Simulation summary

## gaseous La(NH2)(NMe2)2, name: amidobis(dimethylamido)lanthanum
G0W0@ωB97X-D3(BJ)//ωB97X-D3(BJ) results
remark: not checked against measurements
vertical ionization energy from occupied level 13 (counted from the HOMO, degenerate levels as one): 22.3 eV
vertical ionization energy from occupied level 14 (counted from the HOMO, degenerate levels as one): 23.5 eV
vertical ionization energy from occupied level 15 (counted from the HOMO, degenerate levels as one): 24.2 eV
vertical ionization energy from occupied level 16 (counted from the HOMO, degenerate levels as one): 24.7 eV
vertical ionization energy from occupied level 17 (counted from the HOMO, degenerate levels as one): 25.4 eV
vertical ionization energy from occupied level 18 (counted from the HOMO, degenerate levels as one): 26.8 eV

## gaseous Mo(CO)(CNMe), name: carbonyl(methyl isocyanide)molybdenum
G0W0@ωB97X-D3(BJ)//ωB97X-D3(BJ) results
remark: not checked against measurements; a ground state's spin is unsure
vertical ionization energy from occupied level 13 (counted from the HOMO, degenerate levels as one): 16.8 eV
vertical ionization energy from occupied level 14 (counted from the HOMO, degenerate levels as one): 17.6 eV
vertical ionization energy from occupied level 15 (counted from the HOMO, degenerate levels as one): 23.8 eV
vertical ionization energy from occupied level 16 (counted from the HOMO, degenerate levels as one): 28.8 eV
vertical ionization energy from occupied level 17 (counted from the HOMO, degenerate levels as one): 32.0 eV

## gaseous (SiCl3)2O, name: hexachlorodisiloxane
G0W0@ωB97X-D3(BJ)//ωB97X-D3(BJ) results
remark: not checked against measurements
vertical ionization energy from occupied level 13 (counted from the HOMO, degenerate levels as one): 20.1 eV
vertical ionization energy from occupied level 14 (counted from the HOMO, degenerate levels as one): 25.9 eV
vertical ionization energy from occupied level 15 (counted from the HOMO, degenerate levels as one): 26.7 eV
vertical ionization energy from occupied level 16 (counted from the HOMO, degenerate levels as one): 26.9 eV
vertical ionization energy from occupied level 17 (counted from the HOMO, degenerate levels as one): 32.4 eV

## gaseous Zn(NMe2), name: (dimethylamido)zinc
G0W0@ωB97X-D3(BJ)//ωB97X-D3(BJ) results
remark: not checked against measurements
vertical ionization energy from occupied level 13 (counted from the HOMO, degenerate levels as one): 16.9 eV
vertical ionization energy from occupied level 14 (counted from the HOMO, degenerate levels as one): 19.8 eV
vertical ionization energy from occupied level 15 (counted from the HOMO, degenerate levels as one): 22.6 eV
vertical ionization energy from occupied level 16 (counted from the HOMO, degenerate levels as one): 26.9 eV

## gaseous Rh(C5Me5)(C2H4), name: (ethylene)(pentamethylcyclopentadienyl)rhodium
G0W0@ωB97X-D3(BJ)//ωB97X-D3(BJ) results
remark: not checked against measurements
vertical ionization energy from occupied level 13 (counted from the HOMO, degenerate levels as one): 13.8 eV
vertical ionization energy from occupied level 14 (counted from the HOMO, degenerate levels as one): 14.0 eV
vertical ionization energy from occupied level 15 (counted from the HOMO, degenerate levels as one): 14.5 eV
vertical ionization energy from occupied level 16 (counted from the HOMO, degenerate levels as one): 14.7 eV
vertical ionization energy from occupied level 17 (counted from the HOMO, degenerate levels as one): 15.0 eV
vertical ionization energy from occupied level 18 (counted from the HOMO, degenerate levels as one): 15.5 eV

## gaseous IrCp(PH3), name: (cyclopentadienyl)(phosphine)iridium
G0W0@ωB97X-D3(BJ)//ωB97X-D3(BJ) results
remark: not checked against measurements
vertical ionization energy from occupied level 13 (counted from the HOMO, degenerate levels as one): 12.1 eV
vertical ionization energy from occupied level 14 (counted from the HOMO, degenerate levels as one): 13.1 eV
vertical ionization energy from occupied level 15 (counted from the HOMO, degenerate levels as one): 13.9 eV
vertical ionization energy from occupied level 16 (counted from the HOMO, degenerate levels as one): 13.9 eV
vertical ionization energy from occupied level 17 (counted from the HOMO, degenerate levels as one): 14.0 eV
vertical ionization energy from occupied level 18 (counted from the HOMO, degenerate levels as one): 14.1 eV

## gaseous CoCl2Br, name: bromodichlorocobalt
G0W0@ωB97X-D3(BJ)//ωB97X-D3(BJ) results
remark: not checked against measurements
vertical ionization energy from occupied level 13 (counted from the HOMO, degenerate levels as one): 13.1 eV
vertical ionization energy from occupied level 14 (counted from the HOMO, degenerate levels as one): 13.2 eV
vertical ionization energy from occupied level 15 (counted from the HOMO, degenerate levels as one): 13.5 eV
vertical ionization energy from occupied level 16 (counted from the HOMO, degenerate levels as one): 14.0 eV
vertical ionization energy from occupied level 17 (counted from the HOMO, degenerate levels as one): 14.2 eV
vertical ionization energy from occupied level 18 (counted from the HOMO, degenerate levels as one): 15.7 eV

## gaseous TaF4(OH), name: tetrafluoro(hydroxo)tantalum
G0W0@ωB97X-D3(BJ)//ωB97X-D3(BJ) results
remark: not checked against measurements
vertical ionization energy from occupied level 13 (counted from the HOMO, degenerate levels as one): 37.0 eV